First-principles data

According to optB88-vdW, AgBr$_{5}$Mg$_{2}$ (Cmcm) (remark: doubtful: it includes the strain energy of another functional's geometry) has a ΔE$_{f}$ of -1.42 eV per atom.
According to DFT-r2SCAN, As$_{4}$BaCaZn$_{4}$ (Cmmm) has a ΔE$_{f}$ of -0.72 eV per atom.
At the DFT (LDA) level, Ge$_{4}$NiZr (P4/mmm) (remark: doubtful: it includes the strain energy of another functional's geometry) shows a ΔE$_{f}$ of -0.32 eV per atom.
At the rVV10 level, Al3BN2Sb2 (Pm) shows a ΔE$_{f}$ of -0.30 eV per atom.
At the rVV10 level, C9H7P3 (P-1) shows a ΔE$_{f}$ of 0.20 eV per atom.
According to DFT-HSE06, WIn8 (I4/mmm) has a ΔE$_{f}$ of 0.37 eV per atom.
According to r2SCAN+SOC, NbRu5C4 (P4/mmm) (remark: doubtful: it includes the strain energy of another functional's geometry) has a ΔE$_{f}$ of 0.75 eV per atom.
At the DFT-r2SCAN level, C$_{4}$Ta$_{3}$Zr (C2/m) shows a ΔE$_{f}$ of -0.84 eV per atom.
According to MACE-MPA-0+D3(BJ) (machine-learned potential), BaCs$_{2}$Ge$_{2}$Te$_{4}$ (C2/m) has a ΔE$_{f}$ of -0.79 eV per atom.
According to RPA@PBEsol, TaW2Rh (Fm-3m) (remark: doubtful: it includes the strain energy of another functional's geometry) has a ΔE$_{f}$ of 0.18 eV per atom.
At the DFT-HSE06 level, FeGaHfPd (F$\bar{4}$3m) (remark: not the ground state) shows a ΔE$_{f}$ of -0.43 eV per atom.
At the AM05 level, Cu2AuAl (P4/mmm) shows a ΔE$_{f}$ of -0.19 eV per atom.
At the DFT-PBEsol level, Rh7Tl (Fm-3m) shows a ΔE$_{f}$ of 0.11 eV per atom.
According to rVV10, Ge$_{2}$HfRu$_{2}$ (I4/mmm) has a ΔE$_{f}$ of -0.25 eV per atom.
At the AM05 level, PdRhV$_{2}$ (P4/mmm) (remark: doubtful: it includes the strain energy of another functional's geometry) shows a ΔE$_{f}$ of -0.30 eV per atom.
According to DFT-HSE06, C$_{3}$In$_{3}$Sc (P6$_{3}$/mmc) has a ΔE$_{f}$ of 0.49 eV per atom.
According to MACE-MPA-0 (machine-learned potential), AsC$_{4}$Hf$_{5}$ (Immm) has a ΔE$_{f}$ of -0.86 eV per atom.
At the DFT-HSE06 level, Al$_{3}$Ru$_{4}$Ti (P4/mmm) (remark: doubtful: it includes the strain energy of another functional's geometry) shows a ΔE$_{f}$ of -0.92 eV per atom.
According to DFT-r2SCAN, La2TaNbO8 (P2) has a ΔE$_{f}$ of -3.52 eV per atom.
According to DFT-HSE06, As$_{2}$BaO$_{8}$Ti (C2/m) has a ΔE$_{f}$ of -2.22 eV per atom.
According to r2SCAN+D3(BJ), I$_{6}$In$_{2}$Sn (R3) has a ΔE$_{f}$ of -0.78 eV per atom.
At the MACE-MPA-0 (machine-learned potential) level, CoIMgP (Pmm2) shows a ΔE$_{f}$ of -0.20 eV per atom.
According to PET-OMat-S (machine-learned potential), Fe$_{2}$Mn$_{7}$ (P$\bar{6}$2m) has a ΔE$_{f}$ of 0.01 eV per atom.
At the MACE-MPA-0 (machine-learned potential) level, Ge$_{4}$Ta$_{2}$TiV$_{4}$Zr (Pmm2) shows a ΔE$_{f}$ of -0.50 eV per atom.
At the rev-vdW-DF2 level, TiPt2S3Se3 (P3m1) shows a ΔE$_{f}$ of -0.69 eV per atom.
According to DFT (LDA), Ir$_{3}$MnO$_{8}$ (R$\bar{3}$m) (remark: doubtful: it includes the strain energy of another functional's geometry) has a ΔE$_{f}$ of -1.05 eV per atom.
At the DFT-r2SCAN level, F$_{6}$SrTe (C2/m) shows a ΔE$_{f}$ of -2.92 eV per atom.
According to rVV10, Ag$_{5}$Cr (Cmmm) (remark: doubtful: it includes the strain energy of another functional's geometry) has a ΔE$_{f}$ of 0.24 eV per atom.
At the DFT-r2SCAN level, Ge7S3SeTe3 (R3m) shows a ΔE$_{f}$ of -0.08 eV per atom.
At the DFT-r2SCAN level, BaNi3 (R-3m) shows a ΔE$_{f}$ of 0.01 eV per atom.
At the MACE-MPA-0 (machine-learned potential) level, Al$_{2}$FeSc$_{6}$ (P$\bar{6}$2m) shows a ΔE$_{f}$ of -0.26 eV per atom.
At the DFT-HSE06 level, InSc$_{2}$Se$_{4}$Tl (P2/m) (remark: doubtful: it includes the strain energy of another functional's geometry) shows a ΔE$_{f}$ of -1.39 eV per atom.